Simulation summary

Sc-Hf-In compound ScHfIn in I4mm / r2SCAN meta-GGA / Sc 3d orbital occupancy per atom 1.8 / occupied Sc 3d band center relative to the Fermi level -1.29 eV / Hf 5d orbital occupancy per atom 3.0 / occupied Hf 5d band center relative to the Fermi level -1.48 eV / In 5s orbital occupancy per atom 1.2 / occupied In 5s band center relative to the Fermi level -6.08 eV
RbMoO(PO4)Cl in P4/nmm / r2SCAN+U / VB1–VB2 splitting in the spin channel of the VBM 0.09 eV
cesium scandium sulfide Cs3ScS3 in C2/m / r2SCAN+rVV10 / calculated band gap Eg 2.82 eV
Fe-Pt-Ga compound FePt12Ga3 in P4/mmm / r2SCAN meta-GGA / shortest Fe–Pt bond length 2.74 angstrom / Pt–Pt nearest-neighbor distance 2.74 angstrom / shortest Pt–Ga bond length 2.75 angstrom
scandium bismuth phosphide Sc4BiP2 in Cmcm / r2SCAN meta-GGA / shortest Sc–P bond length 2.56 angstrom / shortest Sc–Bi bond length 2.97 angstrom
C14H10O2N2Cl2 in P-1 / r2SCAN+rVV10 / electron effective mass m* 4.90 m_e
La-Co-Ga compound La2CoGa in Cmcm / r2SCAN meta-GGA / Re(ε) at 633 nm -3.4 / imaginary part of the relative permittivity at 633 nm 19
CdBr2·2H2O in C2/m / HSE06 hybrid DFT / calculated minimum direct band gap 4.34 eV / calculated Eg^SOC 4.29 eV
palladium silver antimonide Pd3Ag2Sb2 in R-3m / r2SCAN meta-GGA / Ag-site Vzz -4.24 ×10²¹ V/m² / asymmetry parameter η of the Ag EFG tensor 0.00 / Sb-site Vzz 8.40 ×10²¹ V/m² / asymmetry parameter η of the Sb EFG tensor 0.00 / magnitude of the Sb quadrupole coupling constant 110 MHz / highest Sb NQR frequency 33.1 MHz
manganese palladium antimonide MnPd5Sb in P4/mmm / r2SCAN meta-GGA / average volume per atom 16.7 Å³ per atom
terbium scandium sulfide TbScS3 in Pnma / r2SCAN shifted to the HSE06 gap / n (E ∥ a, λ = 589 nm) 2.85 / nb(589 nm) 2.76 / refractive index along the c axis at 589 nm 2.77
Na3IBr2 in Immm / r2SCAN + SOC / valence-band spin splitting 0.00 meV / spin-splitting parameter α of the valence band 0.00 eV Å / spin-orbit-induced spin splitting in the conduction band 0.00 meV / conduction-band spin-splitting constant α 0.00 eV Å
YTa6C3S6 in C2/m / r2SCAN meta-GGA / Re(ε) at 633 nm 5.5 / imaginary part of the relative permittivity at 633 nm 6.6
SrMnCoP2 in I-4m2 / r2SCAN meta-GGA / C11 154 GPa / C12 22.8 GPa / C13 38.1 GPa / C33 93.2 GPa / C44 35.5 GPa / C66 62.3 GPa
Mg-Pd-In-Sn compound MgPdInSn in P3m1 / r2SCAN meta-GGA / imaginary part of the dielectric constant due to interband transitions at 3 eV 10 / imaginary part of the dielectric constant due to interband transitions at 5 eV 5.2
rubidium potassium calcium antimonide RbKCa2Sb2 in P4mm / r2SCAN+rVV10 / shortest Ca–Sb bond length 3.14 angstrom / shortest K–Sb bond length 3.60 angstrom / shortest Rb–Sb bond length 3.62 angstrom
Zr2Ni2Zn3 in C2/m / r2SCAN meta-GGA / orbital-resolved DOS at EF for Zr 4d (eV⁻¹ per Zr atom) 1.06 / orbital-resolved DOS at EF for Ni 3d (eV⁻¹ per Ni atom) 0.40 / orbital-resolved DOS at EF for Zn 3d (eV⁻¹ per Zn atom) 0.014
Ag-Zn-Ga compound Ag2ZnGa3 in C2/m / r2SCAN meta-GGA / mean Ag Bader volume 18.1 Å3 / mean Zn Bader volume 15.0 Å3 / mean Ga Bader volume 16.4 Å3
barium silver germanide BaAg2Ge2 in I4/mmm / r2SCAN meta-GGA / mean Ba Bader volume 25.8 Å3 / mean Ag Bader volume 21.7 Å3 / mean Ge Bader volume 22.9 Å3
magnesium nickel hydride MgNi2H3 in Cmce / r2SCAN meta-GGA / compression modulus 128 GPa
Ca2ZnP in Amm2 / r2SCAN meta-GGA / Re(ε) at 633 nm 13 / imaginary part of the relative permittivity at 633 nm 8.7
Ac-Cd compound AcCd5 in P6/mmm / r2SCAN meta-GGA / volume-specific absorption cross-section σ_abs/V of a small sphere in H₂O (400–700 nm) 12 μm²/μm³ / volume-specific absorption cross-section σ_abs/V of a small sphere in H₂O (700–1350 nm) 3.7 μm²/μm³
Zr-Rh-Zn-Ga compound ZrRh4Zn2Ga in P4/mmm / r2SCAN meta-GGA / modulus of rigidity 82.4 GPa / Young's modulus (Y) 217 GPa / Poisson's ratio ν 0.32 / density 10.2 g/cm^3 / bulk modulus of elasticity 198 GPa / universal anisotropy index A^U 0.25
Ca2Cu(PO4)2 in C2/m / r2SCAN meta-GGA / density 3.33 g/cm^3
Mg3Rh2Si in Fd-3m / r2SCAN meta-GGA / Re(ε) at 633 nm 0.05 / imaginary part of the relative permittivity at 633 nm 24
Sc-Mg compound ScMg in P4/nmm / r2SCAN meta-GGA / Re(ε) at 633 nm -5.4 / imaginary part of the relative permittivity at 633 nm 20
V-Fe-Ru compound VFe2Ru in F-43m / r2SCAN meta-GGA / d ln μ/d ln V of the magnetic moment μ 1.53 / bulk modulus of elasticity 196 GPa
Ni7(TeO3)6Cl2 in R-3 / r2SCAN+U / electron DOS effective mass 8.2 m_e / conduction band effective density of states Nc at room temperature 5.8e+20 cm⁻³ / separation between the lowest conduction band and the next one of the same spin 0.00 eV / valence-band hole effective mass 4.4 m_e / valence-band density-of-states effective mass 3.4 m_e / hole effective density of states (Nv) at room temperature 1.6e+20 cm⁻³
PdScTeO6 in P42nm / HSE06 hybrid DFT / magnitude of the largest Pd magnetic moment within atomic spheres 0.59 μB / magnitude of the largest O magnetic moment within atomic spheres 0.10 μB
Ag2AuV3S6 in P-62m / HSE06 hybrid DFT / calculated minimum direct band gap 0.39 eV
Hf-Ni-Pd-Al compound Hf3Ni2PdAl3 in P-62m / r2SCAN meta-GGA / Hf 5d orbital occupancy per atom 3.1 / occupied Hf 5d band center relative to the Fermi level -2.54 eV / Ni 3d orbital occupancy per atom 8.8 / occupied Ni 3d band center relative to the Fermi level -2.44 eV / Pd 4d orbital occupancy per atom 9.2 / occupied Pd 4d band center relative to the Fermi level -4.57 eV
Sb2AsP in Cm / r2SCAN+rVV10 / effective mass of holes in the c direction 0.11 m_e / mh* along b 0.16 m_e / mh* normal to the bc plane 2.7 m_e